Computed values

Ti5TaC4Si2 (space group P3m1) / DFT (PBEsol) (remark: without LO-TO splitting) / top optical phonon 684 cm-1
Hf2Zr2S3Se5 (space group P3m1), +3% biaxial strain in the (0001) plane / HISS / calculated band gap 1.59 eV